First-principles data

LDA gives Ga3AlP4 [Amm2, orthorhombic] (remark: doubtful) an average electron effective mass of 0.38 mₑ.

r²SCAN gives MgCdZnO3 [P3m1, trigonal] an average electron effective mass of 0.23 mₑ.

LDA predicts that a sheet of I-Cu2WS4 [I-42m] (2 layers) has an average electron effective mass of 0.59 mₑ.

PBE+D3(BJ) gives MgCdZn6O8 [Cm, monoclinic] an average electron effective mass of 0.17 mₑ.

LDA predicts that SnPb3I8 [P-3m1, trigonal] has an average electron effective mass of 0.28 mₑ.

optB88-vdW gives Ba4Sc2TaNbO12 [I4/mmm, tetragonal] (remark: doubtful) an average electron effective mass of 0.45 mₑ.

rev-vdW-DF2 gives boron nitride (BN) [P-6m2, hexagonal] an average electron effective mass of 0.85 mₑ.

PBE+D3(BJ) gives In2AlGaTe4 [P3m1, trigonal] an average electron effective mass of 0.48 mₑ.

revPBE predicts that NaLiTiMoO6 [R3] has an average electron effective mass of 1.41 mₑ.

PW91 predicts that a two-dimensional crystal of CdI2-type magnesium iodide (3 layers thick) (remark: doubtful: the result may have an error that comes from the set-up or the analysis) has an average electron effective mass of 0.41 mₑ.

PBE+D3(BJ) predicts that zirconium nitride chloride (ZrNCl) [R-3m, rhombohedral] has an average electron effective mass of 0.85 mₑ.

rev-vdW-DF2 predicts that Hf2SnS6 [C2/m, monoclinic] has an average electron effective mass of 0.59 mₑ.